Computed values

When the reaction O-H* + Ru(EtCp)2 → O-Ru(EtCp)* + EtCpH (Ru(EtCp)2 = bis(ethylcyclopentadienyl)ruthenium) at a full inhibitor layer of pivalic acid (bound by tBuCOOH + OH* → C5H9O2* + H2O; 2.8 per nm²) on non-crystalline SiO2 with 4.1 surface OH groups per square nanometer (1.45 nm² cell, gas at 10 Pa) is calculated with transition-state theory on rev-vdW-DF2//r2SCAN+rVV10 (remark: not checked against measurements; one patch of a glass that a learned potential made; the slab has a lower form; with estimated vibrations), the Arrhenius activation energy of the surface reaction starting from the adsorbed state at 250 °C is 3.34 eV, the log10[k(250 °C)/s⁻¹] for the adsorbed precursor state reacting is -21.1, the log10 of the back-reaction rate constant in s⁻¹ at 250 °C is 6.3 and the lg of the reactive collision probability at the surface at 250 °C is -34.9.